With ωB97X-D3(BJ), we obtain for the product complex of the gas-phase ligand exchange Cu(Me-amd) + SiH2Cl2 → CuCl + SiH2ClN(C(CH3)(NCH3))(CH3) (singlet; Me-amd: N,N'-dimethylacetamidinate) a r(Si–N) for the bond made in the reaction of 1.76 Å and a Si-N MBO (bond formed on reaction) of 0.98.
Calculations on the gas-phase reaction Si(CH3)2(N(CH3)2)2 + HOSiH2OSiH2OH → Si(CH3)2(N(CH3)2)(OSiH2OSiH2OH) + HN(CH3)2 (second reactant: a molecular model of a pair of neighbouring silanols; surface modeled: silica) with ωB97X-D3(BJ) yield a first reactant's reacting Si–N bond length of 1.73 Å, a Mayer bond order (MBO) of the reactive Si–N bond in the first reactant of 1.09, an atomic charge of Si in the first reactant from Hirshfeld population analysis of 0.43 e, a H-O distance (shorter reacting bond in the second reactant) of 0.96 Å, a H-O Mayer bond order (shorter reacting bond in the second reactant) of 0.94 and a H-O distance (longer reacting bond in the second reactant) of 0.97 Å.
Calculations on the third intermediate in the aqueous cleavage of the Si-N bond of Si(NH2)(OH)2-N(SiH3)2 (a cluster model of silicon nitride) by acid hydrolysis with H3O⁺ (3 further explicit waters, etchant at 1 mol/L, associative path; at this point: adduct) with B3LYP-D4/C-PCM yield a length of the Si–N bond to the leaving group of 1.981 Å.
With B3LYP-D4/C-PCM, we obtain for the first transition state in the aqueous cleavage of the Si-N bond of Si(NH2)3-NHSiH3 (a cluster model of silicon nitride) by HF2⁻ with NH4⁺ (3 further explicit waters, etchant at 1 mol/L, its parts already together, associative path; at this point: Si-F forms) a length of the Si–N bond to the leaving group of 1.710 Å, an imaginary frequency magnitude of 106 1/cm, a length of the partially formed Si-F bond of 2.396 Å and an entering group–reaction centre–leaving group angle of 78 °.
With B3LYP-D4/C-PCM, we obtain for the fourth intermediate in the aqueous cleavage of the Si-N bond of Si(NH2)3-NHSiH3 (a cluster model of silicon nitride) by water (helped by ethylenediamine) (3 further explicit waters, etchant at 1 mol/L, associative path; at this point: adduct) a length of the Si–N bond to the leaving group of 2.009 Å, a new Si–O bond length of 1.663 Å and an angle between the newly bound group and the leaving group at the reaction center of 91 °.
Calculations on the fourth transition state in the aqueous cleavage of the Si-N bond of SiF2-NH in the ring SiF2NH(SiH2NH)2 (a cluster model of silicon nitride) by HF (3 further explicit waters, etchant at 1 mol/L, associative path; at this point: Si-N breaks) with B3LYP-D4/C-PCM yield a length of the Si–N bond to the leaving group of 2.780 Å and an imaginary frequency magnitude of 82 1/cm.
With B3LYP-D4/C-PCM, we obtain for the third transition state in the aqueous cleavage of the Si-N bond of Si(CH3)(NH2)2-NHSiH3 (a cluster model of SiCN) by water (helped by H3PO4) (3 further explicit waters, etchant at 1 mol/L, associative path; at this point: H transfer) a length of the Si–N bond to the leaving group of 1.825 Å and an imaginary frequency magnitude of 820 1/cm.
Calculations on the second intermediate that forms as the OH⁻ ion splits the Si–N bond of an aqueous Si(NHSiH₃)₂(NH₂)-NH₂ cluster used to model Si3N4 (3 further explicit waters, etchant at 1 mol/L, associative path; at this point: adduct) with B3LYP-D4/C-PCM yield a length of the Si–N bond to the leaving group of 2.207 Å, a new Si–O bond length of 1.662 Å and an angle between the newly bound group and the leaving group at the reaction center of 85 °.
With B3LYP-D4/C-PCM, we obtain for the fifth intermediate in the aqueous cleavage of the Si-N bond of SiF3-NHSiH3 (a cluster model of silicon nitride) by water (helped by H2PO4⁻) (3 further explicit waters, etchant at 1 mol/L, associative path; at this point: adduct) a length of the Si–N bond to the leaving group of 1.948 Å, a new Si–O bond length of 1.646 Å and an angle between the newly bound group and the leaving group at the reaction center of 88 °.
With B3LYP-D4/C-PCM, we obtain for the second intermediate in the aqueous cleavage of the Si-N bond of Si(NHSiH3)2F-NHSiH3 (a cluster model of silicon nitride) by NH2O⁻ (3 further explicit waters, etchant at 1 mol/L, associative path; at this point: adduct) a length of the Si–N bond to the leaving group of 1.964 Å, a new Si–O bond length of 1.702 Å and an angle between the newly bound group and the leaving group at the reaction center of 83 °.
With B3LYP-D4/C-PCM, we obtain for the first intermediate in the aqueous cleavage of the Si-N bond of Si(OH)3-NH2 (a cluster model of silicon nitride) by water (helped by ethylenediamine) (3 further explicit waters, etchant at 1 mol/L, associative path; at this point: adduct) a length of the Si–N bond to the leaving group of 2.036 Å.
With B3LYP-D4/C-PCM, we obtain for the fourth intermediate in the aqueous cleavage of the Si-N bond of Si(SiH3)(NH2)2-NHSiH3 (a cluster model of silicon-rich nitride) by HF with H3O⁺ (3 further explicit waters, etchant at 1 mol/L, its parts already together, associative path; at this point: adduct) a length of the Si–N bond to the leaving group of 2.017 Å.
With B3LYP-D4/C-PCM, we obtain for the first intermediate in the aqueous cleavage of the Si-N bond of Si(OSiH3)3-NHSiH3 (a cluster model of silicon oxynitride) by OH⁻ (3 further explicit waters, etchant at 1 mol/L, associative path; at this point: adduct) a length of the Si–N bond to the leaving group of 1.752 Å.
With B3LYP-D4/C-PCM, we obtain for the fourth intermediate in the aqueous cleavage of the Si-N bond of Si(OSiH3)(NH2)2-NHSiH3 (a cluster model of silicon oxynitride) by acid hydrolysis with H3O⁺ (3 further explicit waters, etchant at 1 mol/L, associative path; at this point: adduct) a length of the Si–N bond to the leaving group of 1.769 Å.
With B3LYP-D4/C-PCM, we obtain for the second transition state in the aqueous cleavage of the Si-N bond of SiCl(OH)2-NHSiH3 (a cluster model of nitride with leftover Cl) by OH⁻ (3 further explicit waters, etchant at 1 mol/L, associative path; at this point: Si-N breaks and 2 H transfers) a length of the Si–N bond to the leaving group of 1.935 Å and an imaginary frequency magnitude of 719 1/cm.
With B3LYP-D4/C-PCM, we obtain for the second transition state in the aqueous cleavage of the Si-N bond of Si(OH)3-NH2 (a cluster model of silicon nitride) by HF2⁻ with NH4⁺ (3 further explicit waters, etchant at 1 mol/L, its parts already together, associative path; at this point: Si-N breaks) a length of the Si–N bond to the leaving group of 2.728 Å and an imaginary frequency magnitude of 96 1/cm.